Simulation summary

Pt5Sn in C2/m / PBEsol / ΔEf -0.2 eV atom⁻¹
plutonium oxyfluoride (PuOF) in P4/nmm / PBEsol+SOC / magnetic moment 1.6 μB/atom
BiAgCs₂I₅Br in I4mm / PET-MAD-S 1.6 (machine-learned potential) / Voigt–Reuss–Hill shear modulus 8.14 GPa / E_Hill 21.48 GPa / highest zone-center phonon frequency of the computed cell 136.3 cm⁻¹ / Poisson's ratio from the Hill-averaged bulk and shear moduli 0.319 / longitudinal sound speed in the polycrystalline material 2.470 km s⁻¹ / shear sound speed (polycrystalline) 1.274 km s⁻¹
Ag4In5 in C2/m, Ga substituting for In (10-fold site), 1 in 15 / LDA / electronic DOS in a window of about ±0.4 eV centered on the Fermi energy 0.305 states/eV per atom
A15 SnV₃ in Pm3̄n, Rh-on-Sn substitution, doped with 12.5% rhodium / HISS / electronic DOS in a window of about ±0.4 eV centered on the Fermi energy 0.707 states/eV per atom
(112̄0)-oriented Cu₂AgNi surface in R3̄m, thickness t = 6.6 Å / r2SCAN / vacuum work function 4.3 eV
Ni₃Ge in P6₃/mmc, neutral antisite Ni on the Ge sublattice, 24-atom supercell, Ni-rich conditions / PBEsol / E_form 0.3 eV
Zn₂Pd₃Ti in P4/mmm, neutral antisite Ti on the Zn sublattice, cell size N_atoms = 24 / r2SCAN+rVV10 / electronic DOS in a window of about ±0.4 eV centered on the Fermi energy 0.511 states/eV per atom / DOS spin polarization near EF 17.63 % / total spin magnetic moment of the cell 3.504 μ_B / largest atomic spin magnetic moment 0.775 μ_B
(100)-oriented ordered HgSe₀.₄Te₀.₆ surface in I4̄m2, thickness t = 4.5 Å / PBEsol / VBM depth below vacuum 5.1 eV
InHg₂RbTe₄ in I222, neutral antisite Te on the Hg sublattice, 32 atoms per supercell, pure elements as reference / LDA (remark: doubtful: it includes the strain energy of another functional's geometry) / E_form 1.0 eV
zinc-blende boron phosphide in F4̄3m, Pt-on-B substitution, 1/27 substitution / r2SCAN (remark: doubtful) / total spin magnetic moment of the cell 0.185 μ_B / largest atomic spin magnetic moment 0.028 μ_B
Zn₃Au₄Ti in P4/mmm / optB86b-vdW / electronic DOS in a window of about ±0.4 eV centered on the Fermi energy 0.512 states/eV per atom
ordered Zr₀.₈Ti₀.₂Zn in P4/mmm / LDA / calculated band-gap energy 0.0 eV
ZrCoZnIn in F-43m, neutral In-on-Zn antisite, 32-atom cell / WC / electronic DOS in a window of about ±0.4 eV centered on the Fermi energy 0.390 states/eV per atom
H₂MnP₂O₇ in C2/c / TASK / calculated width of the largest electronic gap close to EF 5.338 eV / calculated HOMO-LUMO gap 5.338 eV
(101̄0)-oriented Sn₂In₃RhSc₃ surface in P6̄2m, thickness t = 19.0 Å / PBEsol / surface energy 0.9 J m⁻²